compound & functional & remark & energy relative to the free gas (dissociated and chemisorbed) [eV] \\
\hline
one H$_2$S molecule on suspended monolayer 1H-MoS$_2$ with a single-ring hole, three Mo and three S columns in top view removed & RPBE-D3(0) on r2SCAN+rVV10 geometries & r2SCAN+rVV10 missed its lab check on the few such cases measured; the empty sheet may be in a higher spin state; one such state, which may not be the lowest & -2.00 \\